crystal & case & theory & remark & energy of this stacking minus that of AcB CbA stacking [meV per unit cell] & distance from the top atomic plane of the lower layer to the bottom atomic plane of the upper layer [angstrom] \\
\hline
bilayer of BiTeCl (Te-Bi-Cl from the bottom) on BiTeCl (Cl-Bi-Te from the bottom) with its upper layer shifted 1/6 of the cell's long diagonal from AcB BaC stacking & sites lettered from the bottom, anions in capitals, AcB CbA is at 1/3 & r²SCAN+rVV10 & not checked against measurements & 55.52 & 3.817 \\